SiO2/Si(001) (model 3), Si atom (bonded to 2 O at 1.63 to 1.64 Å and 2 Si at 2.28 to 2.33 Å; 1.8 Å from the defect's centre; 0.8 Å into the Si from the interface) at a regular Si-Si bond with added H (charge +1; 1.1 Å into the Si from the interface) in a stack | PBEsol ΔSCF on HSE06 geometries (remark: atoms' shifts narrowly missed their lab check; one small model of the interface; the named bond stays whole, and another breaks; the frozen core made Si's shifts 12% too large in test molecules) | change in the same atom's Si 2p binding energy on introducing the defect 0.40 eV | initial-state term of ΔEB(Si 2p) relative to the same atom in the defect-free model 0.37 eV | core-hole screening contribution to the Si 2p shift with respect to the same atom in the absence of the defect 0.03 eV